First-principles data

Q: What does PBEsol (partly with r²SCAN force constants) + T-matrix and Boltzmann transport give for K_C in 3C-carborundum (charge +3, no free-carrier scattering, 1e20 defects/cm³) (remark: the same calculation in r2SCAN missed its lab check on dopants that give free carriers; the defect's scattering is probably a little low; from a small supercell, whose images affect the defect strongly)?
A: The mean phonon-defect scattering rate from the force-constant change alone (2 THz) is 0.76 ns⁻¹, the mean phonon-defect scattering rate from the force-constant change alone (3 THz) is 8.2 ns⁻¹, the mean phonon-defect scattering rate from the force-constant change alone (4 THz) is 390 ns⁻¹, the mean phonon-defect scattering rate from the force-constant change alone (6 THz) is 57 ns⁻¹, the mean phonon-defect scattering rate from the force-constant change alone (8 THz) is 150 ns⁻¹ and the mean phonon-defect scattering rate from the force-constant change alone (12 THz) is 170 ns⁻¹.